At the vdW-DF-C09 level, Zr2Cr2CN3 (space group Imm2) (spins alternating (001) planes) (remark: doubtful: it includes the strain energy of another functional's geometry) shows an energy relative to the ferromagnetic start of 2.49 meV per Cr atom.
At the r2SCAN level, CsK2Cr3Te6 (space group C2/m) (no spin) shows an energy relative to the ferromagnetic start of 2259 meV per Cr atom.
At the SCAN+rVV10 level, Na6CrS4 (space group P6_3mc) (no spin) (remark: doubtful: it includes the strain energy of another functional's geometry) shows an energy relative to the ferromagnetic start of 2116 meV per Cr atom.
According to mBEEF, Ag2CrSe2F (space group Pmmn) (spins alternating (010) planes) (remark: doubtful: it includes the strain energy of another functional's geometry) has an energy relative to the ferromagnetic start of 46.15 meV per Cr atom.
At the r2SCAN level, CrCdO6I (space group P-31c) (no spin) (remark: doubtful) shows an energy relative to the ferromagnetic start of 2022 meV per Cr atom.
According to RPA@r²SCAN, RbLi2CrO4 (space group I-42m) (no spin) (remark: doubtful: it includes the strain energy of another functional's geometry) has an energy relative to the ferromagnetic start of 200.7 meV per Cr atom.
At the HSE06 level, RaCrS2 (space group P4/nmm) (spins alternating (110) planes) (remark: doubtful: it includes the strain energy of another functional's geometry) shows an energy relative to the ferromagnetic start of 21.24 meV per Cr atom.
At the PBEsol level, CrPt9Ag2 (space group P4/mmm) (spins alternating (110) planes) (remark: doubtful) shows an energy relative to the ferromagnetic start of -3.89 meV per Cr atom.
At the rVV10 level, TlCrO2Cl2 (space group Pmm2) (no spin) shows an energy relative to the ferromagnetic start of 187.0 meV per Cr atom.
At the r2SCAN level, HfCrNb2C4 (space group C2/m) (spins alternating (001) planes) (remark: doubtful: it includes the strain energy of another functional's geometry) shows an energy relative to the ferromagnetic start of 72.93 meV per Cr atom.
At the RPA@PBEsol level, CrAl4 (space group I4/m) (no spin) (remark: doubtful: it includes the strain energy of another functional's geometry) shows an energy relative to the ferromagnetic start of 10.70 meV per Cr atom.
At the OFR2 level, ScCrO4 (space group I4_1/amd) (no spin) (remark: doubtful: it includes the strain energy of another functional's geometry) shows an energy relative to the ferromagnetic start of 267.2 meV per Cr atom.
According to PBEsol, CrHfF6 (space group I4/mmm) (no spin) has an energy relative to the ferromagnetic start of 1895 meV per Cr atom.